Calculated properties

We ran PBEsol at r2SCAN's lattice on a missing O atom complexed with Si on the Ge site in argutite (germanium dioxide) (q = 0, C2v) and found that its shortest Si–O bond length at the defect is 1.684 Å.